Simulation summary

AgSbTe in Pnma
functional: r²SCAN+rVV10
mass density: 6.06 g/cc
formation energy with respect to competing phases: 64 meV/atom
atomization energy per atom: 2.84 eV/atom
DOS(E_F): 0.08 per eV per atom

trigonal YAg3Se3 in P-31m
functional: HSE06, of the electrons alone, at long wavelengths
birefringence Δn: 0.144
RI: 2.758

Mn3Ir in P63/mmc
functional: r²SCAN
largest local moment: 3.75 μB
magnetic polarization J: 0.83 T
abs(P(E_F)): 33 %
min(E_non-FM) − E_FM: -333 meV per magnetic atom
expt.: Mn3Ir (phase not stated): ordered moment = 2.6 μB (for Mn)

cubic AuSb in Fm-3m, (3 1 1) surface
functional: r²SCAN+rVV10
γ_surf: 0.83 J/m²

Tb6Ni2Hg in Immm
functional: r²SCAN
modulus of rigidity: 23 GPa
Young's modulus E: 61 GPa

Sr3Sc2Ge3O12 garnet
functional: r²SCAN
mass density: 4.82 g/cc
formation energy with respect to competing phases: -44 meV/atom
atomization energy per atom: 5.86 eV/atom

triclinic TeSO5 in P-1
functional: HSE
computed E_g: 4.81 eV

orthorhombic LiSrAs in Pnma
functional: DD-RSH-CAM with spin-orbit coupling
computed bandgap difference (lowest direct − fundamental, DD-RSH-CAM): 0.00 eV

braunite (Mn7SiO12)
functional: r²SCAN+U
mass density: 4.77 g/cc
formation energy with respect to competing phases: -27 meV/atom
expt.: density = 4.8 g/cm³ (braunite)

monoclinic Tb5Ru2O12 in C2/m, gap: own, wavelength: 193, period: 100, width: 30, height: 150
functional: r²SCAN, with independent particles
n_film(193 nm): 2.50
film extinction coefficient at 193 nm: 0.87

orthorhombic Ti3OsB4 in Amm2
functional: r²SCAN
remark: the magnetic order is undecided
largest local moment: 0.22 μB
magnetic polarization J: 0.03 T
abs(P(E_F)): 30 %
min(E_non-FM) − E_FM: 0.0 meV per magnetic atom

orthorhombic ScNiSi in Pnma
functional: r²SCAN
clean-limit London penetration depth (r2SCAN, with any spin-orbit correction): 68 nm
r2SCAN superconducting coherence length in the clean limit, including any spin-orbit correction: 2712 nm
electron–phonon coupling constant times mean square phonon energy (r2SCAN, including any spin–orbit correction): 202 meV²
logarithmic average phonon frequency ω_log: 19.9 meV

monoclinic Nb3Te4S2 in C2/m
functional: HSE06+D3
remark: relaxed again to a volume 10% smaller than its try's
HSE06 bulk modulus: 58 GPa
modulus of rigidity from HSE06: 42 GPa
elastic modulus E at the HSE06 level: 102 GPa

tetragonal LaTh4N5 in I4/m
functional: r²SCAN
reflectance contrast between polarisations at 633 nm: 1 points

monoclinic Th2Ta3Si4 in P21/c
functional: r²SCAN
K_0: 157 GPa

orthorhombic Nd2Pt4Al3 in Cmce
functional: r²SCAN
V/N: 18.5 Å³ per atom